DFT results

Compound & Space group & System & Method & Remark & Result \\
\hline
Si & No. 227 & cleavage along a (111) plane doped with C at Si sites, 1.95 C atoms/nm² (1 per 4 primitive surface cells), charge-neutral supercell, cleaved between atomic layers 2.36 Å apart & PBEsol on rescaled r²SCAN geometries & not checked against measurements; may be of another magnetic state & change in unrelaxed cleavage energy per C atom with respect to the pristine crystal 0.19 eV; maximum traction under rigid separation (estimated at the r2SCAN peak-traction opening) 22.9 GPa; relative change in peak traction compared with the pure crystal, estimated at the r2SCAN peak opening 7.0 % \\
Co & No. 194 & (0001) cleavage through a layer of interstitial C, 4.78 C atoms/nm² (1 per 4 primitive surface cells), charge-neutral supercell, cleaved between atomic layers 1.98 Å apart & r²SCAN+rVV10 on rescaled PBEsol geometries & not checked against measurements & change in unrelaxed cleavage energy per C atom with respect to the pristine crystal 0.42 eV; rigid-block cohesive strength estimated at the separation of maximum traction in PBEsol 39.6 GPa; relative change in peak traction with respect to the pure crystal, estimated at the PBEsol peak opening 7.5 % \\
Al & Fm-3m & cleavage through a sheet of interstitial C in the (111) plane, 3.63 C per nm² or 1 per 4 primitive cells of the plane, neutral cell, cut between atomic planes 2.30 Å apart & r²SCAN+rVV10 on r²SCAN geometries & not checked against measurements & change in unrelaxed cleavage energy per C atom with respect to the pristine crystal 0.66 eV; maximum traction under rigid separation (estimated at the r2SCAN peak-traction opening) 15.2 GPa; relative change in peak traction compared with the pure crystal, estimated at the r2SCAN peak opening 8.9 % \\